DFT results

| formula | space group | method | result |
|---|---|---|---|
| Nb6W2Mo | No. 12 | DFT-r2SCAN | intraband plasma frequency 6.97 eV; √⟨v_F²⟩ 5.77 ×10⁵ m/s; ρ0 × λ 6.49 ×10⁻¹⁶ Ω m²; lowest Drude plasma frequency 6.32 eV; Drude plasma energy (maximum over directions) 7.85 eV; resistivity–mean free path product along the best axis 5.12 ×10⁻¹⁶ Ω m² |
| SrMgIn | Pnma | DFT-r2SCAN | intraband plasma frequency 2.95 eV; √⟨v_F²⟩ 3.70 ×10⁵ m/s; ρ0 × λ 22.9 ×10⁻¹⁶ Ω m²; lowest Drude plasma frequency 2.41 eV; Drude plasma energy (maximum over directions) 3.63 eV; resistivity–mean free path product along the best axis 16.0 ×10⁻¹⁶ Ω m² |
| CaY2Ag | P4mm | DFT-r2SCAN | intraband plasma frequency 2.68 eV; √⟨v_F²⟩ 4.04 ×10⁵ m/s; ρ0 × λ 30.8 ×10⁻¹⁶ Ω m²; lowest Drude plasma frequency 1.32 eV; Drude plasma energy (maximum over directions) 3.14 eV; resistivity–mean free path product along the best axis 23.1 ×10⁻¹⁶ Ω m² |
| Pt7InAs2 | No. 139 | DFT-r2SCAN | intraband plasma frequency 4.83 eV; √⟨v_F²⟩ 7.46 ×10⁵ m/s; ρ0 × λ 16.7 ×10⁻¹⁶ Ω m²; lowest Drude plasma frequency 4.69 eV; Drude plasma energy (maximum over directions) 5.11 eV; resistivity–mean free path product along the best axis 15.0 ×10⁻¹⁶ Ω m² |
| FeNiRh2 | I4/mmm | DFT-r2SCAN | intraband plasma frequency 4.05 eV; √⟨v_F²⟩ 3.58 ×10⁵ m/s; ρ0 × λ 11.7 ×10⁻¹⁶ Ω m²; lowest Drude plasma frequency 3.32 eV; Drude plasma energy (maximum over directions) 4.37 eV; resistivity–mean free path product along the best axis 10.4 ×10⁻¹⁶ Ω m² |
| La2Ir3Si5 | Ibam | DFT-r2SCAN | intraband plasma frequency 2.33 eV; √⟨v_F²⟩ 3.29 ×10⁵ m/s; ρ0 × λ 32.9 ×10⁻¹⁶ Ω m²; lowest Drude plasma frequency 2.07 eV; Drude plasma energy (maximum over directions) 2.76 eV; resistivity–mean free path product along the best axis 25.4 ×10⁻¹⁶ Ω m² |
| CaLaPdAu | No. 38 | DFT-r2SCAN | intraband plasma frequency 3.96 eV; √⟨v_F²⟩ 4.87 ×10⁵ m/s; ρ0 × λ 16.2 ×10⁻¹⁶ Ω m²; lowest Drude plasma frequency 2.97 eV; Drude plasma energy (maximum over directions) 4.52 eV; resistivity–mean free path product along the best axis 13.3 ×10⁻¹⁶ Ω m² |
| CuNiSe2 | P-1 | DFT-r2SCAN | intraband plasma frequency 3.35 eV; √⟨v_F²⟩ 3.68 ×10⁵ m/s; ρ0 × λ 17.0 ×10⁻¹⁶ Ω m²; lowest Drude plasma frequency 2.84 eV; Drude plasma energy (maximum over directions) 3.72 eV; resistivity–mean free path product along the best axis 13.7 ×10⁻¹⁶ Ω m² |
| MgPd6As4 | No. 187 | DFT-r2SCAN | intraband plasma frequency 3.34 eV; √⟨v_F²⟩ 4.12 ×10⁵ m/s; ρ0 × λ 20.2 ×10⁻¹⁶ Ω m²; lowest Drude plasma frequency 2.82 eV; Drude plasma energy (maximum over directions) 4.20 eV; resistivity–mean free path product along the best axis 14.2 ×10⁻¹⁶ Ω m² |
| ZrTiCr2Fe2 | No. 8 | DFT-r2SCAN | intraband plasma frequency 1.57 eV; √⟨v_F²⟩ 1.63 ×10⁵ m/s; ρ0 × λ 36.1 ×10⁻¹⁶ Ω m²; lowest Drude plasma frequency 0.37 eV; Drude plasma energy (maximum over directions) 2.13 eV; resistivity–mean free path product along the best axis 19.9 ×10⁻¹⁶ Ω m² |
| MgCuSi2P4 | No. 82 | DFT-r2SCAN | intraband plasma frequency 2.32 eV; √⟨v_F²⟩ 2.52 ×10⁵ m/s; ρ0 × λ 25.1 ×10⁻¹⁶ Ω m²; spin polarization of the current -7 % |
| Ti4SnC3 | No. 194 | DFT-r2SCAN | intraband plasma frequency 3.58 eV; √⟨v_F²⟩ 4.26 ×10⁵ m/s; ρ0 × λ 18.7 ×10⁻¹⁶ Ω m²; lowest Drude plasma frequency 3.27 eV; Drude plasma energy (maximum over directions) 3.73 eV; resistivity–mean free path product along the best axis 17.6 ×10⁻¹⁶ Ω m² |
| LaAl2C2 | No. 164 | DFT-r2SCAN | intraband plasma frequency 4.53 eV; √⟨v_F²⟩ 7.06 ×10⁵ m/s; ρ0 × λ 17.2 ×10⁻¹⁶ Ω m²; lowest Drude plasma frequency 1.28 eV; Drude plasma energy (maximum over directions) 5.47 eV; resistivity–mean free path product along the best axis 11.9 ×10⁻¹⁶ Ω m² |
| CaAgSb2 | No. 129 | r2SCAN+rVV10 | intraband plasma frequency 4.27 eV; √⟨v_F²⟩ 5.92 ×10⁵ m/s; ρ0 × λ 17.3 ×10⁻¹⁶ Ω m²; lowest Drude plasma frequency 3.56 eV; Drude plasma energy (maximum over directions) 4.59 eV; resistivity–mean free path product along the best axis 15.7 ×10⁻¹⁶ Ω m² |
| TiPd4Al | No. 12 | DFT-r2SCAN | intraband plasma frequency 4.32 eV; √⟨v_F²⟩ 4.71 ×10⁵ m/s; ρ0 × λ 13.4 ×10⁻¹⁶ Ω m²; lowest Drude plasma frequency 3.76 eV; Drude plasma energy (maximum over directions) 5.04 eV; resistivity–mean free path product along the best axis 10.4 ×10⁻¹⁶ Ω m² |
| Co5Ge7 | No. 107 | DFT-r2SCAN | intraband plasma frequency 2.50 eV; √⟨v_F²⟩ 3.42 ×10⁵ m/s; ρ0 × λ 27.5 ×10⁻¹⁶ Ω m²; lowest Drude plasma frequency 1.93 eV; Drude plasma energy (maximum over directions) 2.74 eV; resistivity–mean free path product along the best axis 22.7 ×10⁻¹⁶ Ω m² |